DFT results

We ran HSE06 on GaAlB6N8 (Pmm2) (pressurized to 1 GPa) and found that its theoretical Eg is 3.55 eV.